Computed values

amorphous form of InGaZnO4, O atom (neighbours In at 2.07 Å (which has 5 O), In at 2.11 Å (5 O), In at 2.18 Å (6 O)), defect-free, quenched sample 2, 1 eV broadening, energy scale calibrated to ZnO's measured peak; r2SCAN with a full core hole (remark: not checked against measurements; a learned potential made the glass); peak cross-section of the O K-edge absorption (1st of 4 peaks) 1.20 Mb; peak cross-section of the O K-edge absorption (2nd of 4 peaks) 0.59 Mb; peak cross-section of the O K-edge absorption (3rd of 4 peaks) 0.65 Mb; peak cross-section of the O K-edge absorption (4th of 4 peaks) 0.53 Mb